Q: What does PBE give for ScIn₂GaO₆ (R3) (-2% biaxial strain in the (0001) plane)?
A: The a is 5.298 angstrom, the unit-cell edge length c is 14.65 angstrom, the density is 6.157 g/cm^3, the mean nearest-neighbour distance is 2.052 angstrom, the shortest In–neighbor distance in the first coordination shell is 2.108 angstrom and the longest In–neighbour distance in the first coordination sphere is 2.307 angstrom.

Q: What does PBEsol give for ordered Sn₀.₂Si₀.₈ (R3m)?
A: The a is 3.993 angstrom, the unit-cell edge length c is 49.16 angstrom, the density is 3.391 g/cm^3 and the mean nearest-neighbour distance is 2.394 angstrom.

Q: What does PBEsol give for NaSr₂SiI (P4mm)?
A: The a is 6.077 angstrom, the unit-cell edge length c is 5.688 angstrom, the density is 2.792 g/cm^3, the mean nearest-neighbour distance is 3.018 angstrom, the shortest Sr–neighbor distance in the first coordination shell is 3.060 angstrom and the longest Sr–neighbour distance in the first coordination sphere is 3.413 angstrom.

Task: estimate the PBE result for Pt₅RuGe₂Si (Pm) (-1% biaxial strain in the (100) plane).
Answer: a 6.474 angstrom, unit cell dimension b 3.718 angstrom, unit-cell edge length c 6.403 angstrom, density 14.99 g/cm^3, mean nearest-neighbour distance 2.435 angstrom and shortest Si–neighbor distance in the first coordination shell 2.346 angstrom